At the r2SCAN meta-GGA level, Ba2ZnWO6 in Fm-3m shows a dimensionless Fröhlich hole–LO-phonon coupling strength of 3.0 and a Fröhlich coupling constant αe of 3.6.
According to r2SCAN+U and HSE06, MgMnGeO4 in Pnma has a frequency of the most intense IR-active phonon of 688 cm⁻¹, a band strength A of the most intense IR absorption of 489 km/mol, a summed IR intensity ΣI_IR of 3833 km/mol and a maximum polar LO phonon wavenumber of 845 cm⁻¹.
According to r2SCAN meta-GGA, AlGaBa3Ge2 in Imm2 has a plasma frequency along the a axis of 2.9 eV, an ωp (E ∥ b) of 2.1 eV and a c-axis plasma frequency of 0.67 eV.
According to r2SCAN+U, CoBa3Sb2O9 in P-3m1 has a F_vib(50 K) of 54 meV per atom, a F_vib(100 K) of 52 meV per atom, a F_vib(200 K) of 41 meV per atom, a F_vib(298 K) of 20 meV per atom, a F_vib(600 K) of -80 meV per atom and a F_vib(1000 K) of -271 meV per atom.
At the r2SCAN meta-GGA level, Ba3B6O11F2 in P21 shows a RI for light linearly polarised in the direction θ = 36° (from z), φ = 180° (from x) of 1.627, a RI for light linearly polarised in the direction θ = 54° (from z), φ = 0° (from x) of 1.675 and a refractive index for polarisation parallel to the b-axis of 1.675.
According to r2SCAN + spin-orbit coupling, n-type conduction in Mo2Ho2C3 in C2/m (remark: The undoped crystal's own electrons and holes change the coefficient by 10 μV/K or more up to 10²¹ per cm³ at 300 K, up to 10²¹ at 600 K and up to 10²¹ at 900 K, and the second set's often at heavier doping and lower temperature too. Those values hang on the overlap, and on giving electrons and holes the same relaxation time. r2SCAN can close a real gap) has a Seebeck coefficient S at T = 300 K and doping concentration 1e+18 cm⁻³ of -10 μV K⁻¹, a Seebeck coefficient S at T = 300 K and doping concentration 1e+19 cm⁻³ of -10 μV K⁻¹, a Seebeck coefficient S at T = 300 K and doping concentration 1e+20 cm⁻³ of -11 μV K⁻¹ and a Seebeck coefficient S at T = 300 K and doping concentration 1e+21 cm⁻³ of -12 μV K⁻¹.
According to r2SCAN meta-GGA, Y211 in Pnma has a specific heat capacity at constant volume cV (T = 298 K) of 0.409 J/(g K).
According to r2SCAN meta-GGA, HfSr2O4 in I41/acd (remark: has imaginary modes) has a most negative phonon frequency of -74 cm⁻¹ and an upper limit of the phonon spectrum of 831 cm⁻¹.
According to r2SCAN meta-GGA, MgCdS2 in R3m has a Raman shift Δν̃ of the most intense peak of 63 cm⁻¹, an area % of the strongest Raman peak of 77, a scattering efficiency of the most intense Raman band of 260 ×10⁻⁹ per cm per sr, a total Raman scattering efficiency of 330 ×10⁻⁹ per cm per sr and an average electronic contribution to the dielectric constant of 4.53.
According to r2SCAN+rVV10, CrPTeS3 in C2/m (remark: without LO-TO splitting) has a highest optical phonon frequency at Γ of 584 cm⁻¹.
At the HSE06 hybrid DFT level, Ag 3d5/2 core-level photoemission in RhAgF6 in P-1 shows a binding energy with respect to the top of the valence band of 362.78 eV.
At the PBEsol+U level, IrMgSr3O6 in R-3c shows a maximum polar LO phonon wavenumber of 635 cm⁻¹.
At the r2SCAN + spin-orbit coupling level, In2Cu2Te3S in C2 (remark: The undoped crystal's own electrons and holes change the coefficient by 10 μV/K or more up to 10¹⁸ per cm³ at 600 K and up to 10¹⁹ at 900 K, and the second set's often at heavier doping and lower temperature too. Those values, of which some even have their sign reversed, hang on the gap, and on giving electrons and holes the same relaxation time. r2SCAN usually makes a gap too narrow. HSE06 gives these bands a gap of 0.85 eV) shows a Seebeck coefficient along the maximum-conductivity direction at zero doping and T = 300 K of -398 μV K⁻¹, a Seebeck coefficient along the maximum-conductivity direction at zero doping and T = 600 K of -212 μV K⁻¹, a Seebeck coefficient along the maximum-conductivity direction at zero doping and T = 900 K of -160 μV K⁻¹, an undoped Seebeck coefficient along the second-best conducting direction at 300 K of -450 μV K⁻¹, an undoped Seebeck coefficient along the second-best conducting direction at 600 K of -222 μV K⁻¹ and an undoped Seebeck coefficient along the second-best conducting direction at 900 K of -160 μV K⁻¹.
According to r2SCAN+rVV10, YAlSe3 in Pm has an rms vibrational amplitude of Y in the a direction at 298 K of 0.143 Å, a square root of the b-axis mean-square displacement of Y at 298 K of 0.088 Å, an rms displacement of Y along c at 298 K of 0.102 Å, an rms vibrational amplitude of Al in the a direction at 298 K of 0.122 Å, a square root of the b-axis mean-square displacement of Al at 298 K of 0.102 Å and an rms displacement of Al along c at 298 K of 0.117 Å.
According to r2SCAN meta-GGA, Al3CuP2Se2 in P-4m2 has a root-mean-square displacement of Cu along one axis at 0 K of 0.053 Å, a root-mean-square displacement of Al along one axis at 0 K of 0.052 Å, a root-mean-square displacement of P along one axis at 0 K of 0.048 Å and a root-mean-square displacement of Se along one axis at 0 K of 0.042 Å.
According to r2SCAN meta-GGA, AlBiO3 in Pcca has an energy above hull (E_hull) of 46 meV per atom, a cohesive energy of 5.15 eV/atom, a D_calc of 7.07 g/cm3 and a formation energy with SOC of -2.178 eV/atom. Experimentally, AlBiO3 (perovskite, R3c) has a density of 8.201 g/cm³ (from unit-cell volume).
According to HSE06 + spin-orbit coupling, n-type conduction in tungsten diselenide in P-6m2 has a Seebeck coefficient S at T = 600 K and doping concentration 1e+18 cm⁻³ of -654 μV K⁻¹, a Seebeck coefficient S at T = 600 K and doping concentration 1e+19 cm⁻³ of -456 μV K⁻¹, a Seebeck coefficient S at T = 600 K and doping concentration 1e+20 cm⁻³ of -266 μV K⁻¹ and a Seebeck coefficient S at T = 600 K and doping concentration 1e+21 cm⁻³ of -115 μV K⁻¹.
According to r2SCAN meta-GGA, Cs3B6H12S4Br in P63mc (remark: signs depend on the cell's orientation) has an ionic contribution to the electro-optic coefficient r33 of 0.68 pm/V, an ionic contribution to the electro-optic coefficient r13 of -0.26 pm/V and an ionic contribution to the electro-optic coefficient r51 of -0.11 pm/V.
At the r2SCAN meta-GGA level, BaF4 in P21/m shows a V/N of 14 Å³ per atom.
At the r2SCAN meta-GGA level, ordered ZnSe0.5S0.5 in R3m shows a temperature coefficient of the conduction band edge at 300 K (fixed lattice) of -0.22 meV/K, a ZPR_c at fixed lattice constants of -37 meV and a CBM renormalization at 300 K without thermal expansion of -85 meV.
According to HSE06 + spin-orbit coupling, n-type conduction in AlAgSiO4 in I-4 has a Seebeck coefficient S at T = 300 K and doping concentration 1e+18 cm⁻³ of -395 μV K⁻¹, a Seebeck coefficient S at T = 300 K and doping concentration 1e+19 cm⁻³ of -205 μV K⁻¹ and a Seebeck coefficient S at T = 300 K and doping concentration 1e+20 cm⁻³ of -64 μV K⁻¹.
At the r2SCAN meta-GGA level, Be3ZnSe4 in P-43m (remark: signs depend on the cell's orientation) shows a piezoelectric charge coefficient d14 of -3.0 pC/N.
According to r2SCAN+U, VSmO3 in Pnma has an upper limit of the phonon spectrum of 702 cm⁻¹, a first moment of the normalized phonon density of states of 341 cm⁻¹, a Debye temp. (from avg. phonon frequency) of 654 K, a widest gap in the phonon density of states of 90 cm⁻¹, an E_ZPE of 63.4 meV per atom and a specific heat capacity at constant volume cV (T = 298 K) of 0.392 J/(g K).
At the r2SCAN + spin-orbit coupling level, n-type conduction in CrAg6SiO8 in I41/amd (remark: The undoped crystal's own electrons and holes change the coefficient by 10 μV/K or more up to 10²⁰ per cm³ at 300 K, up to 10²⁰ at 600 K and up to 10²⁰ at 900 K, and the second set's often at heavier doping and lower temperature too. Those values hang on the gap, and on giving electrons and holes the same relaxation time. r2SCAN can close a real gap. HSE06 gives these bands a gap of 0.68 eV) shows a Seebeck coefficient S at T = 900 K and doping concentration 1e+18 cm⁻³ of -65 μV K⁻¹, a Seebeck coefficient S at T = 900 K and doping concentration 1e+19 cm⁻³ of -66 μV K⁻¹, a Seebeck coefficient S at T = 900 K and doping concentration 1e+20 cm⁻³ of -81 μV K⁻¹ and a Seebeck coefficient S at T = 900 K and doping concentration 1e+21 cm⁻³ of -52 μV K⁻¹.
At the r2SCAN + spin-orbit coupling level, n-type conduction in C14H26CdN2O12 in P-1 (remark: The electrons are so heavy that they may hop rather than move in bands, which the calculation assumes) shows a maximum PF/τ at 300 K of 6.0 ×10¹⁰ W/(m K² s), a maximum PF/τ at 600 K of 6.2 ×10¹⁰ W/(m K² s) and a maximum PF/τ at 900 K of 5.2 ×10¹⁰ W/(m K² s).
At the r2SCAN meta-GGA level, HfGe in Fm-3m shows a median phonon energy weighted by contribution to the resistivity at 77 K of 10 meV.
According to r2SCAN meta-GGA, Mo2Ba3O9 in R-3c (remark: without LO-TO splitting) has a highest optical phonon frequency at Γ of 844 cm⁻¹.
At the r2SCAN+rVV10 level, Cd(H2PO4)2·2H2O in P21/c shows an rms vibrational amplitude of P in the a direction at 298 K of 0.112 Å, a square root of the b-axis mean-square displacement of P at 298 K of 0.099 Å, an rms displacement of P along c at 298 K of 0.090 Å, an rms vibrational amplitude of O in the a direction at 298 K of 0.138 Å, a square root of the b-axis mean-square displacement of O at 298 K of 0.132 Å and an rms displacement of O along c at 298 K of 0.122 Å.
At the r2SCAN meta-GGA level, Ba7Ga(BO3)6 in R-3 (remark: may be too low, without LO-TO splitting) shows an upper limit of the phonon spectrum of 1252 cm⁻¹.
At the r2SCAN + spin-orbit coupling level, mobile holes (h⁺) in Ag3PTe4 in Pmn21 (remark: The undoped crystal's own electrons and holes change the coefficient by 10 μV/K or more up to 10¹⁸ per cm³ at 300 K, up to 10¹⁹ at 600 K and up to 10²⁰ at 900 K, and the second set's often at heavier doping and lower temperature too. Those values hang on the gap, and on giving electrons and holes the same relaxation time. r2SCAN usually makes a gap too narrow. HSE06 gives these bands a gap of 0.52 eV) shows a Seebeck coefficient S at T = 600 K and doping concentration 1e+18 cm⁻³ of 9 μV K⁻¹, a Seebeck coefficient S at T = 600 K and doping concentration 1e+19 cm⁻³ of 146 μV K⁻¹, a Seebeck coefficient S at T = 600 K and doping concentration 1e+20 cm⁻³ of 138 μV K⁻¹ and a Seebeck coefficient S at T = 600 K and doping concentration 1e+21 cm⁻³ of 81 μV K⁻¹.
At the HSE06 + spin-orbit coupling level, mobile holes (h⁺) in zirconium monochloride in R-3m shows a maximum PF/τ at 300 K of 1.6 ×10¹⁰ W/(m K² s), a maximum PF/τ at 600 K of 3.2 ×10¹⁰ W/(m K² s) and a maximum PF/τ at 900 K of 4.4 ×10¹⁰ W/(m K² s).
At the r2SCAN meta-GGA level, PtNa2C2 in P-3m1 shows a maximum polar LO phonon wavenumber of 568 cm⁻¹.